Simulation summary

## ZrTi2TaGe2 (P4mm), Hf substituting for Ti, 1 in 8
HSE06 results
density of states within about 0.4 eV of the Fermi level: 0.532 states/eV per atom

## Y8SbAs3Te4 (R-3m), neutral H interstitial, 32-atom cell, from the pure elements
PBEsol results
formation energy: 0.00 eV

## rhombohedral KIrF6 (No. 166), (11-20) face, 7.6 Å thick
HISS results
largest spin moment on one atom: 1.174 μB

## cubic Sr2Ca6Ir (No. 225)
r²SCAN results
lattice constant a: 11.44 Å

## VTe4 (P4/mcc), (100) surface, 19.1 Å film
LDA results
work function: 4.89 eV

## monoclinic RbPt2Se2S (No. 12)
PBEsol results
hole mass (harmonic mean over directions): 0.845 m_e
energy of mixing from RbPt2Se3 and RbPt2S3 in the R-3m structure: 1.464 meV/atom

## monoclinic HfTa4VC4 (No. 10), neutral C self-interstitial, 30-atom host supercell, chemical potentials taken from the elemental phases
HSE06 results
remark: doubtful: it includes the strain energy of another functional's geometry
formation energy: 0.46 eV

## cubic Zr6PtPd (No. 200), neutral vacancy on the Pt sublattice, cell size N_atoms = 32
HISS results
density of states within about 0.4 eV of the Fermi level: 0.813 states/eV per atom

## monoclinic RhIn4 (No. 10)
SOGGA results
density of states within about 0.4 eV of the Fermi level: 0.495 states/eV per atom

## Ni2CuAl4 (R-3m), (11-20) surface, 4.1 Å film
r²SCAN results
work function: 4.70 eV

## Sc3CAs (Cmcm)
AM05 results
density of states within about 0.4 eV of the Fermi level: 0.743 states/eV per atom

## rock-salt TiC (Fm-3m), Cl substituting for C, 1 in 27
r²SCAN+D3(BJ)-ATM results
density of states within about 0.4 eV of the Fermi level: 0.182 states/eV per atom

## monoclinic SrAg3Ga2 (No. 12), (1 1 0) face, 12.4 Å thick
HSE12s results
work function: 3.22 eV

## hexagonal LaAuSi (No. 187), (11-20) face, 4.3 Å thick
PBEsol results
theoretical band gap: 0.00 eV

## orthorhombic La2Pt4CuSi3 (No. 21), In replacing Si (5-fold site), 1/9 substitution
r²SCAN results
substitution energy: 0.61 eV

## orthorhombic Pb3SnS4 (No. 31), neutral Sn on the Pb site (site 1 of 2), 32-atom host supercell, chemical potentials taken from the elemental phases
LDA results
remark: doubtful: it includes the strain energy of another functional's geometry
formation energy: 0.32 eV

## orthorhombic NbPtSi (No. 62), (1 1 0) face, 6.6 Å thick
PBEsol results
theoretical band gap: 0.00 eV

## monoclinic W3MoSe3Te5 (No. 8), Nb replacing W (site 2 of 3), 1/6 substitution
rVV10 results
theoretical widest gap near the Fermi level: 0.490 eV
theoretical gap between filled and empty levels: 0.000 eV

## YBiO2I2, Se replacing I (next to 1 Bi, 4 I, 4 O and 4 Y) in a sheet, 1/8 substitution
r²SCAN results
substitution energy: 1.88 eV

## orthorhombic Ti5Ru6Al (No. 71), neutral vacancy on the Ru sublattice (next to 1 Al and 7 Ti), cell size N_atoms = 24
HISS results
remark: doubtful: the average over energy may be far from the value at the Fermi level itself, and can even change the other way
density of states within about 0.4 eV of the Fermi level: 0.352 states/eV per atom

## MnFe2CoNi2 (P4/mmm), (110) surface, 5.2 Å film
MEAM (force field) results
surface energy: 2.02 J/m²

## MoVS4 (Cm), sheet, 1 layer
HSE06+D3(BJ) results
remark: doubtful: it includes the strain energy of another functional's geometry
formation energy: -0.89 eV per atom

## tetragonal HfFeGe (No. 129)
PBEsol results
elastic constant C33: 267.4 GPa
elastic constant C44: 57.23 GPa
Poisson's ratio (Hill average): 0.295
longitudinal speed of sound in a polycrystal: 4.752 km/s
transverse speed of sound in a polycrystal: 2.564 km/s
elastic Debye temperature: 343.5 K

## L10 VIr (P4/mmm), Ni substituting for V, 1 in 16
r²SCAN results
substitution energy: 0.49 eV

## tetragonal TaNb14Rh (No. 123), neutral vacancy on the Nb sublattice (site 2 of 5), 32-atom host supercell, chemical potentials taken from the elemental phases
r²SCAN results
formation energy: 2.19 eV

## Cu2CdSnSSe3 (Cm), Bi substituting for Se (site 2 of 2), 1 in 12
HSE06 results
remark: doubtful: it includes the strain energy of another functional's geometry
substitution energy: 2.24 eV

## tetragonal Co3Pd (No. 123), neutral vacancy on the Co sublattice (next to 8 Co and 4 Pd), 32-site supercell, μ_Co at the Co-rich limit
r²SCAN results
formation energy: 1.48 eV

## rhombohedral Y4RuIr2 (No. 166)
HSE06 results
theoretical band gap: 0.00 eV

## orthorhombic AuCu3 (No. 47), Pd replacing Au, 1/8 substitution
r²SCAN+SOC results
remark: doubtful: it includes the strain energy of another functional's geometry
substitution energy: -0.34 eV

## Au2InSn, slab model of the (11-20) surface, with a thickness of about 8 Å, orientation given in the ordered crystal's own axes
HSE06 results
density of states within about 0.2 eV of the Fermi level: 0.311 states/eV per atom

## spinel Ni2GeO4, P replacing Ge, 1/8 substitution
HSE06 results
remark: doubtful: the moment doesn't fit the electron count, so bands are partly filled on this k-mesh
theoretical widest gap near the Fermi level: 3.714 eV
theoretical gap between filled and empty levels: 0.000 eV
net spin moment of the cell: 31.25 μB
largest spin moment on one atom: 1.720 μB

## hexagonal ZrAgAl (No. 189), (10-10) face, 17.6 Å thick
r²SCAN+SOC results
work function: 3.70 eV